At the sX-LDA level, Cu2PdSr (space group R-3m) (remark: doubtful) shows a density of electronic states g(E) within roughly 0.2 eV on either side of the Fermi level of 0.334 states/eV per atom. According to DFT (PBEsol), NiPtRuW (space group I-4m2) has a density of electronic states g(E) within roughly 0.2 eV on either side of the Fermi level of 0.925 states/eV per atom, an average v_F of 3.178 10⁵ m/s, a VRH shear modulus G of 140.3 GPa, an E_VRH of 365.9 GPa, an elastic constant C11 of 420.1 GPa and an elastic constant C12 of 255.0 GPa. According to DD-r2SCANH, CaSrGe2Se4 (space group P2/m) (-1.2% (001) biaxial strain) has a calculated lowest direct bandgap of 2.172 eV. According to MS0, CaZnOTe (space group P63mc) (on the lattice of SrZnOTe) has a calculated band-gap energy of 1.9 eV.